When an O vacancy with added N near the interface of amorphous HfO2 on amorphous InGa3Zn2O8 (1.0 Å into the amorphous HfO2 from interface 1) is calculated with HISS (remark: one site in one model; the defect moves or rebonds away from this site; includes a wider rearrangement of the stack; the same calculation in HSE06 missed its lab check), the E(+5/+4) − E$_V$, with E$_V$ of amorphous InGa$_3$Zn$_2$O$_8$ is 2.50 eV and the E(+4/-1) − E$_V$, with E$_V$ of amorphous InGa$_3$Zn$_2$O$_8$ is 3.09 eV.